Computed values

## ferroelectric LiNbO3 (R3c), interstitial Ta
r²SCAN with HSE06 band edges results
remark: a lower state may be missing; a further charge may be stable
lowest value of q among the stable charge states: 2 e

## gas-phase dissociation TeHPh → TeH + Ph
CCSD(T)//ωB97X-D3(BJ) results
remark: not checked against measurements
bond dissociation energy D_0: 2.68 eV

## an isolated pair of neutral Al and Ag atoms, lowest electronic state found, head-on collision, by centre-of-mass energy
scalar-relativistic ωB97M-V results
remark: not checked against measurements
minimum interatomic separation R_min in a collision at 1000 eV: 0.525 angstrom
minimum interatomic separation R_min in a collision at 3000 eV: 0.3545 angstrom

## reaction W(CH3)2* + H* → W(CH3)* + CH4* on the W(110) surface
harmonic transition-state theory on RPBE//rev-vdW-DF2 results
log10 of the forward rate constant in s⁻¹ at 200 °C, per site at unit coverages: -3.7
log10 of the forward rate constant in s⁻¹ at 300 °C, per site at unit coverages: -0.3
log10 of the forward rate constant in s⁻¹ at 400 °C, per site at unit coverages: 2.1
log10(k_rev/s⁻¹) at 300 °C, per site at unit coverages: 0.6

## short-circuited Cu(110)/Hf0.5Zr0.5O2(001)/Cu(110) capacitor with a polar Pca2_1 film, t_FE = 8 cation layers, ordered alloy, Cu (FCC) strained to match the FE, single domain, abrupt metal/FE interfaces, P = 0 for cubic fluorite
LDA on r²SCAN+rVV10 geometries results
remark: the same calculation in r2SCAN+rVV10 missed its lab check; includes any change in the interface's bonding
change in electron Schottky barrier height on polarization reversal (P away from minus toward the electrode): -0.08 eV

## gaseous Ni(MeCp)(OH), name: hydroxo(methylcyclopentadienyl)nickel
PBE0-D3(BJ)//ωB97X-D3(BJ) results
remark: not checked against measurements
vertical ionization energy: 8.02 eV
adiabatic ionisation energy: 7.74 eV

## Si–N bond cleavage in SiF3-NHSiH3 (a silicon nitride cluster model) by HF2⁻ with NH4⁺ in aqueous solution, 3 extra explicit H2O, [preassociated etchant] = 1 M, associative mechanism
r²SCAN-D4/SMD//B3LYP-D4 results
remark: this method missed its lab check; the change with temperature is unreliable; rough, as its top isn't a saddle; ωB97M-V's Si-N barriers are far below those from measured etch rates
log10 of the pseudo-first-order Eyring rate constant per bond in s⁻¹ at 80 °C and 1 mol/L preassociated etchant: 7.4

## F-loss channel forming ZnH⁻ in DEA to gaseous ZnHF
PBE0-D3(BJ)//ωB97X-D3(BJ) results
remark: not checked against measurements
thermodynamic threshold energy at 0 K: 4.54 eV